Compound; Symmetry; System; Functional; Result
cubic cesium sulfide Cs₂S; Fm3̄m; temperature: 300; r²SCAN; "max-to-min anisotropy ratio of the phonon thermal conductivity at 300 K from r²SCAN BTE calculations 1.00; relative coherence contribution to the lattice thermal conductivity at 300 K (BTE, r2SCAN) 5 %; fractional four-phonon contribution to the inverse lifetime of heat-carrying phonons at 300 K from Boltzmann transport theory at the r2SCAN level 22 %"
tetragonal sodium lanthanum sulfide NaLaS₂; I4₁/amd; temperature: 300; r²SCAN; "max-to-min anisotropy ratio of the phonon thermal conductivity at 300 K from r²SCAN BTE calculations 1.74; relative coherence contribution to the lattice thermal conductivity at 300 K (BTE, r2SCAN) 8 %; fractional four-phonon contribution to the inverse lifetime of heat-carrying phonons at 300 K from Boltzmann transport theory at the r2SCAN level 32 %"
monoclinic ScOF; -; -; r²SCAN; "max-to-min anisotropy ratio of the phonon thermal conductivity at 300 K from r²SCAN BTE calculations 1.45; smallest principal value of the lattice thermal conductivity tensor at 300 K from the Boltzmann transport equation with r²SCAN 6.44 W/(m K); r2SCAN BTE mode-averaged phonon linewidth normalized by frequency at 300 K 1.9 %; phonon thermal conductivity κph in the direction where it is highest, from the Boltzmann equation with r2SCAN at 300 K 9.35 W/(m K); MFP below which phonons contribute 50% of κ_lat at 300 K (r²SCAN, BTE) 10.0 nm; average LTC at 300 K excluding isotope scattering, from r2SCAN Boltzmann transport calculations 7.99 W/(m K)"